| Compound | Symmetry | Theory | Remark | Enthalpy of formation [eV per atom] |
|---|---|---|---|---|
| HgMg₃S₃Se | P3m1 | SCAN | doubtful: it includes the strain energy of another functional's geometry | -1.25 |
| HfTi₂VSe₈ | Pmmm | r2SCAN meta-GGA | doubtful: it includes the strain energy of another functional's geometry | -1.08 |